| formula | symmetry | case | method | remark | result |
|---|---|---|---|---|---|
| HfSSe | P3m1 | at 1.5 GPa | rVV10 | - | minimum optical phonon frequency ω_min at the Γ point (imaginary modes negative) 23.06 cm-1 |
| CaSnF6 (calcium tin fluoride) | P312 | at 8 GPa | DD-RSH-CAM | - | computed bandgap energy 12.52 eV |
| Ti2V3Cr | R-3m | - | MACE-MPA-0 (machine-learned potential) | doubtful: it relaxed to a cell whose proportions differ from the given one's by over 8% | K_0 149 GPa |
| Cr-Co compound CrCo2 | P6_3/mmc | - | SevenNet-l3i5 (machine-learned potential) | - | minimum optical phonon frequency ω_min at the Γ point (imaginary modes negative) 54.94 cm-1 |
| SrP3 (strontium phosphide) | C2/m | - | PBEsol | - | minimum optical phonon frequency ω_min at the Γ point (imaginary modes negative) 70.38 cm-1 |
| ordered Cd0.75Zn0.25S | R3m | - | MS1 | - | V/N 24.2 Å3/atom |
| FeCu4S4 (iron copper sulfide) | I-42m | +3% axial strain in the [001] direction | PBEsol+DMFT | - | largest long-lived d-shell local moment in the paramagnetic state 2.821 μB; maximum equal-time d-shell moment 3.022 μB |
| Y3Ru2Ni | P4/mmm | -1% biaxial strain in the (110) plane | LDA | doubtful | DOS within ~0.2 eV of E_F 0.399 states/eV per atom |
| K2TeBr4I2 | I4/m | in the Rb2TeBr4I2 lattice | HISS | - | computed bandgap energy 2.71 eV |
| Hf-Li-Zn compound HfLiZn | P-6m2 | in the HfCuZn lattice | PBEsol | - | resistivity–mean free path product in the basal plane 12.93 10⁻¹⁶ Ω m²; ρλ along the c-axis 6.636 10⁻¹⁶ Ω m² |
| LuTaP2 (lutetium tantalum phosphide) | P6_3/mmc | - | r2SCAN+rVV10 | - | E_f -1.26 eV per atom |
| CdZn3S3Te | P3m1 | - | PBEsol+D3(BJ) | doubtful: it includes the strain energy of another functional's geometry | E_f -0.59 eV per atom |
| Ni3Si2 (nickel silicide) | R-3m | - | r²SCAN | - | V/N 12.0 Å3/atom |
| MgB2GeN4 | I-42m | - | CHGNet 0.3.0 (machine-learned potential) | - | V/N 8.6 Å3/atom |
| Al6PAs5 | C222 | -1.5% biaxial strain in the (001) plane | r²SCAN | without LO-TO splitting | highest optical phonon frequency at Γ 429 cm-1 |
| ordered Sn0.25Ge0.75 | I-42d | - | v2-sregTM | - | DOS within ~0.2 eV of E_F 0.009 states/eV per atom |
| KHSe | I4mm | - | rev-vdW-DF2 | - | computed lowest direct band-gap energy E_dir 2.153 eV |
| AgSi (silver silicide) | Immm | - | PBEsol | - | V/N 17.1 Å3/atom |
| K2SrMgP2 (potassium strontium magnesium phosphide) | P-4m2 | in the K2CaMgP2 lattice | PBEsol | - | computed bandgap energy 1.43 eV |
| Ca3Al2As4 | C2/c | +2.4% biaxial strain in the (010) plane, other dimensions held | HSE06 | - | mean nearest-neighbor separation 2.642 Å; minimum first-shell coordination distance d_min of Ca 2.940 Å; maximum first-shell bond length around calcium 3.849 Å |
| SrAlPt2Sn | I-4m2 | - | PET-MAD-S 1.6 (machine-learned potential) | without LO-TO splitting | highest optical phonon frequency at Γ 251 cm-1 |
| Sr3InPO3 | P6_3/mmc | - | mTASK | - | m_e* 0.33 mₑ |
| V6N | P-31m | - | HSE06 | - | DOS within ~0.2 eV of E_F 0.926 states/eV per atom |
| Y3GaO | Pm-3m | - | PBEsol | - | bulk resistivity at room temperature 24.5 uOhm cm |
| Cd2Zn2S3Se | R3m | - | HSE06 | - | V/N 23.5 Å3/atom |
| Ti-Ni-Al compound Ti2NiAl3 | R-3m | - | PBEsol | - | E_f -0.48 eV per atom |
| Ra2SrBr6 (radium strontium bromide) | P-62m | in the Ba2SrBr6 lattice | PBEsol | - | minimum optical phonon frequency ω_min at the Γ point (imaginary modes negative) 47.41 cm-1; average high-frequency dielectric constant 3.979; static refractive index n(0) averaged over directions 1.995; n_e − n_o -0.039 |
| CuAgMnSbS4 | I-4 | - | LDA | - | computed bandgap energy 0.00 eV |
| BaPbLu4O8 | Amm2 | -3% biaxial strain in the (001) plane | HSE06 | - | computed bandgap energy 3.91 eV |
| LiScNiSi (lithium scandium nickel silicide) | F-43m | biaxially strained by +1.2% in the (001) plane | r²SCAN | without LO-TO splitting | highest optical phonon frequency at Γ 449 cm-1 |
| SnGeSi | Imm2 | - | HSE06 | - | computed bandgap energy 0.59 eV |
| Ca-Co-Au compound Ca2Co3Au | R-3m | - | r2SCAN+SOC | - | DOS within ~0.2 eV of E_F 0.595 states/eV per atom; largest local spin magnetic moment μ_spin 1.651 μB; maximum on-site orbital magnetic moment (absolute value) 0.064 μB |